First-principles data

the reaction SiH2* → SiH* + H* on Mo(321) / r2SCAN+rVV10//rev-vdW-DF2 (remark: the same calculation in rev-vdW-DF2 missed its lab check; the saddle is mainly another motion than the bond's breaking) / energy barrier for the surface reaction from the adsorbed initial state: 0.17 eV
reaction RuO(tmm)* → RuO* + tmm* on Ru(10-15), tmm: trimethylenemethane / rev-vdW-DF2 (remark: this method missed its lab check) / energy barrier for the surface reaction from the adsorbed initial state: 0.64 eV